Formula  Case  Theory  Remark  Activation energy for long-range migration out of the deepest trap site, charge +1 [eV]
hydrogen interstitial (H_i) in amorphous InGaZnO4  sample #6, 168 atoms  HSE06 hybrid DFT  a learned potential made the glass; the activation energy is too high, to judge by measurements  1.39